Calculated properties

gaseous VH(NHMe)3, name: hydridotris(methylamido)vanadium by ωB97X-D3(BJ) -> Hirshfeld spin population on each methylamido ligand -0.01